DFT results

We ran r2SCAN+rVV10 on AcNd2Na3Te6 (C2/m) and found that its effective hole mass along the ab-plane normal is 0.50 m₀, its mh* along a is 1.4 m₀ and its m*h,b is 1.4 m₀. When Sc4NiIn3 (P4/mmm) is calculated with r²SCAN, the volume per atom is 20.6 Å³ per atom. We ran r2SCAN+U on RuFe3Sr4O12 (P4/mmm) and found that its N_4d(EF) of Sr in states/(eV·Sr atom) is 0.005, its N_3d(EF) of Fe in states/(eV·Fe atom) is 0.037, its N_4d(EF) of Ru in states/(eV·Ru atom) is 0.25 and its N_2p(EF) of O in states/(eV·O atom) is 0.053. We ran r2SCAN+rVV10 on PtCo3Se8 (C2/m) and found that its volume per atom is 18.4 Å³ per atom. We ran r2SCAN+rVV10 on CsHgBr3 (Pm-3m) and found that its bulk modulus is 31 GPa. When PaScLi2S4 (P2/m) is calculated with r²SCAN, the shortest Li–S distance is 2.62 angstrom, the shortest Sc–S distance is 2.63 angstrom and the shortest Pa–S distance is 2.72 angstrom. We ran r2SCAN+rVV10 shifted to the HSE06 gap on Ge2SeI2 (R-3m) and found that its static index of refraction (electronic only) is 3.62, its ion-clamped dielectric constant is 13.1, its index of refraction at 589 nm is 4.81, its static electronic birefringence is 0.317, its optical birefringence at 589 nm is 0.834 and its direct-transition absorption onset at α = 1 × 10⁴ cm⁻¹ is 1.75 eV. We ran r²SCAN on Fe2PtGe (P4/mmm) and found that its reflectivity for light of wavelength 450 nm is 47 %, its reflectivity for light of wavelength 550 nm is 47 %, its reflectivity for light of wavelength 633 nm is 53 % and its reflectivity for light of wavelength 650 nm is 55 %.